## a regular O atom near the interface of amorphous Al2O3 on amorphous In3GaZn2O8, 0.6 Å into the amorphous In3GaZn2O8 from interface 2, total charge +1, reaction: O-H → H on another O, sought towards the channel's middle
r2SCAN results
remark: one path at one site in one model; only H's modes are counted; not checked against measurements
vibrational zero-point term in the forward activation barrier for ¹H: -0.133 eV
ZPE correction to the forward barrier (D): -0.094 eV
zero-point energy correction to the reverse barrier for hydrogen: -0.141 eV
ΔE_ZPE,rev (D): -0.100 eV
zero-point energy correction to the reaction energy, with hydrogen: 0.009 eV
difference in zero-point energy between products and reactants, with deuterium: 0.006 eV